PET-MAD-S 1.6 (machine-learned potential) predicts that TaNbWAl in P4/mmm (4 + 4 superlattice) has a formation energy from the elements of -0.14 eV per atom. r²SCAN predicts that SrNiCuSi in P63mc has a cell parameter a of 4.060 Å, a c of 10.60 Å, a density of 5.222 g/cm³, an average distance from each atom to its closest neighbor of 2.526 Å and an average distance d_avg from Si to the 6 nearest atoms of 2.375 Å. PET-OMat-S+D3(BJ) (machine-learned potential) gives a sheet of SnHgSe2 a formation energy from the elements of -0.08 eV per atom. PET-OMAD-S (machine-learned potential) gives ordered Hf0.5Ti0.5V2MoN2 in Pmm2 (1 + 1 superlattice) a compression modulus of 176 GPa.